Simulation summary

With r²SCAN with HSE06's shift, we obtain for amorphous Ge39Sb12Se27S22 (remark: a learned potential made the glass) a refractive index at 1550 nm of 3.506. With r²SCAN with HSE06's shift, we obtain for a-Ge$_{27}$Te$_{40}$Se$_{33}$ (remark: a learned potential made the glass) a refractive index at 1550 nm of 3.417. With r²SCAN with HSE06's shift, we obtain for a-Si$_{31}$Te$_{19}$Se$_{50}$ (remark: a learned potential made the glass) a refractive index at 1550 nm of 2.311. With r²SCAN with HSE06's shift, we obtain for a-Sb$_6$Te$_{85}$Se$_9$ (remark: a learned potential made the glass) a refractive index at 1550 nm of 4.884. With r²SCAN with HSE06's shift, we obtain for a-Ge$_{31}$Te$_{69}$ (remark: a learned potential made the glass) a refractive index at 1550 nm of 4.547. With r²SCAN with HSE06's shift, we obtain for a-Si$_{23}$As$_{18}$Te$_{18}$Se$_{41}$ (remark: a learned potential made the glass) a refractive index at 1550 nm of 2.604. With r²SCAN with HSE06's shift, we obtain for a-Ge$_{45}$As$_{17}$Se$_{38}$ (remark: a learned potential made the glass) a refractive index at 1550 nm of 3.843. With r²SCAN with HSE06's shift, we obtain for amorphous Ge40Se60 (remark: a learned potential made the glass) a refractive index at 1550 nm of 2.819. With r²SCAN with HSE06's shift, we obtain for a-In$_{13}$Si$_{20}$Te$_{67}$ (remark: a learned potential made the glass) a refractive index at 1550 nm of 3.195. Calculations on amorphous Sb45Se55 with r²SCAN with HSE06's shift (remark: a learned potential made the glass) yield a refractive index at 1550 nm of 3.527. Calculations on amorphous Ge34Se30Te26S10 with r²SCAN with HSE06's shift (remark: a learned potential made the glass) yield a refractive index at 1550 nm of 3.129. Calculations on a-Si$_{25}$Se$_{75}$ with r²SCAN with HSE06's shift (remark: a learned potential made the glass) yield a refractive index at 1550 nm of 2.166. With r²SCAN with HSE06's shift, we obtain for a-Ge$_5$As$_{24}$Se$_{66}$S$_5$ (remark: a learned potential made the glass) a refractive index at 1550 nm of 2.682. With r²SCAN with HSE06's shift, we obtain for amorphous Ge27S56Te17 (remark: a learned potential made the glass) a refractive index at 1550 nm of 2.375. Calculations on a-Ge$_{11}$Sb$_{33}$Te$_{31}$S$_{25}$ with r²SCAN with HSE06's shift (remark: a learned potential made the glass) yield a refractive index at 1550 nm of 4.275. With r²SCAN with HSE06's shift, we obtain for a-Ag$_{20}$Ge$_{26}$Sb$_{16}$Te$_{38}$ (remark: a learned potential made the glass) a refractive index at 1550 nm of 5.269. With r²SCAN with HSE06's shift, we obtain for a-Ge$_{48}$Sb$_{18}$Te$_{21}$S$_{13}$ (remark: a learned potential made the glass) a refractive index at 1550 nm of 4.663. With r²SCAN with HSE06's shift, we obtain for a-Ge$_{22}$Si$_{28}$Se$_{50}$ (remark: a learned potential made the glass) a refractive index at 1550 nm of 2.714. Calculations on a-Ge$_{40}$Te$_{21}$Se$_{39}$ with r²SCAN with HSE06's shift (remark: a learned potential made the glass) yield a refractive index at 1550 nm of 3.315. With r²SCAN with HSE06's shift, we obtain for a-Ge$_{13}$As$_{42}$Se$_{45}$ (remark: a learned potential made the glass) a refractive index at 1550 nm of 2.952. With r²SCAN with HSE06's shift, we obtain for a-Ge$_{31}$Sb$_{15}$Te$_{54}$ (remark: a learned potential made the glass) a refractive index at 1550 nm of 4.696. Calculations on a-Ge$_{25}$As$_{25}$Se$_{50}$ with r²SCAN with HSE06's shift (remark: a learned potential made the glass) yield a refractive index at 1550 nm of 3.001. With r²SCAN with HSE06's shift, we obtain for a-Si$_{33}$Te$_{49}$Se$_{18}$ (remark: a learned potential made the glass) a refractive index at 1550 nm of 2.702. With r²SCAN with HSE06's shift, we obtain for amorphous Ge11Ga9Te56Se24 (remark: a learned potential made the glass) a refractive index at 1550 nm of 3.880. Calculations on a-In$_{20}$Ge$_{13}$Sb$_8$Se$_{59}$ with r²SCAN with HSE06's shift (remark: a learned potential made the glass) yield a refractive index at 1550 nm of 2.935. With r²SCAN with HSE06's shift, we obtain for a-Ge$_{37}$Se$_{42}$S$_{21}$ (remark: a learned potential made the glass) a refractive index at 1550 nm of 2.498. With r²SCAN with HSE06's shift, we obtain for amorphous Sb55Te45 (remark: a learned potential made the glass) a refractive index at 1550 nm of 5.836. Calculations on a-Ge$_{33}$Te$_{17}$Se$_{50}$ with r²SCAN with HSE06's shift (remark: a learned potential made the glass) yield a refractive index at 1550 nm of 2.819. With r²SCAN with HSE06's shift, we obtain for a-As$_7$Sb$_{23}$Te$_{41}$S$_{29}$ (remark: a learned potential made the glass) a refractive index at 1550 nm of 3.987. With r²SCAN with HSE06's shift, we obtain for a-Sb$_{33}$Te$_{52}$Se$_{15}$ (remark: a learned potential made the glass) a refractive index at 1550 nm of 4.775. Calculations on a-Ge$_{36}$As$_{21}$Te$_{25}$S$_{18}$ with r²SCAN with HSE06's shift (remark: a learned potential made the glass) yield a refractive index at 1550 nm of 3.949. Calculations on amorphous Ga23Te77 with r²SCAN with HSE06's shift (remark: a learned potential made the glass) yield a refractive index at 1550 nm of 4.199.